Calculated properties

1. YScAu4 intermetallic [P4/mmm, no. 123]: PBEsol+SOC a-axis resistivity at 300 K 12 uOhm cm, resistivity parallel to c at 300 K 15 uOhm cm
2. V2WMo2 intermetallic [R-3m, no. 166]: PBEsol+SOC a-axis resistivity at 300 K 6.3 uOhm cm, resistivity parallel to c at 300 K 8.8 uOhm cm
3. Ir2GaAl intermetallic [P4/mmm, no. 123]: PBEsol+SOC a-axis resistivity at 300 K 10 uOhm cm, resistivity parallel to c at 300 K 12 uOhm cm
4. tetrataenite (FeNi): PBEsol a-axis resistivity at 300 K 2.6 uOhm cm, resistivity parallel to c at 300 K 2.8 uOhm cm; vs experiment: FeNi (Fm-3m): resistivity = 45 μΩ cm; FeNi (Fm-3m): resistivity = 45 μΩ cm (nominal composition, typical value)
5. Ti3CSe [Cmcm]: r2SCAN a-axis resistivity at 300 K 53 uOhm cm, b-axis resistivity at 300 K 97 uOhm cm, resistivity parallel to c at 300 K 52 uOhm cm
6. HfZrC2 [R-3m]: r2SCAN a-axis resistivity at 300 K 16 uOhm cm, resistivity parallel to c at 300 K 15 uOhm cm
7. CaIrGe3 (calcium iridium germanide) [I4mm, no. 107]: PBEsol+SOC a-axis resistivity at 300 K 39 uOhm cm, resistivity parallel to c at 300 K 25 uOhm cm
8. Ho2NiSn6 [Cmmm]: r2SCAN a-axis resistivity at 300 K 12 uOhm cm, b-axis resistivity at 300 K 52 uOhm cm, resistivity parallel to c at 300 K 15 uOhm cm